Computed values

* Au2PtBa3As3 (R32): r²SCAN mean density of states in a window of roughly ±0.4 eV centred on E_F 0.233 states/eV per atom, Γ-point frequency of the computational cell's topmost phonon branch 199.5 cm-1, ΔE_mix vs. P-6m2 BaAuAs and P-6m2 BaPtAs -10.98 meV atom⁻¹
* CrYF6 (R-3), (0001) in-plane biaxial strain of -4.5%: HSE06 largest atomic spin magnetic moment 2.578 μB, strain energy per atom 4.356 meV atom⁻¹, average in-plane stress (σ_xx + σ_yy)/2 (tensile > 0) -0.780 GPa